* monoclinic Ag3NaK2C6 (C2/m, No. 12): DFT (PBEsol) E_form 0.46 eV per atom
* triclinic C7H6ClNO4S (P-1, No. 2), uniaxial strain ε = -1.5% along [001]: HSE12 (remark: doubtful: the cell may not be fully relaxed) calculated E_g 3.96 eV
* rhombohedral Ni2PtSc4Ge (R-3m, No. 166): MACE-MPA-0 (machine-learned potential) E_form -0.75 eV per atom
* tetragonal ZrCaLi2As4 (P4mm, No. 99), +1.5% biaxial strain parallel to (110), zero out-of-plane strain: MACE-MPA-0 (machine-learned potential) elastic strain energy 3.512 meV atom⁻¹, average of the two in-plane principal stresses (tension taken as positive) 1.863 GPa